Calculated properties

Within DFT-LDA, Pb₄TeS₃ (Pm3̄m) (remark: doubtful: it includes the strain energy of another functional's geometry) is found to have an energy of mixing from PbS and PbTe in the Fm-3m structure of 73.70 meV/atom.
Within DFT (PBEsol), Pb4Te3S (Pm-3m) (remark: doubtful: the cell and its end members may not have kept one structure) is found to have an energy of mixing from PbS and PbTe in the Fm-3m structure of 62.57 meV/atom.